Simulation summary

According to r²SCAN+SOC, valence-band holes in ullmannite-type IrSbSe has a maximum power factor divided by relaxation time at 300 K of 16 ×10¹⁰ W/(m K² s), a maximum power factor divided by relaxation time at 600 K of 38 ×10¹⁰ W/(m K² s) and a maximum power factor divided by relaxation time at 900 K of 51 ×10¹⁰ W/(m K² s). At the r2SCAN meta-GGA level, CuPtO₂ in Pmna shows a nearest-neighbour bond length d(Cu–O) of 1.96 Å and a nearest-neighbour bond length d(Pt–O) of 2.02 Å.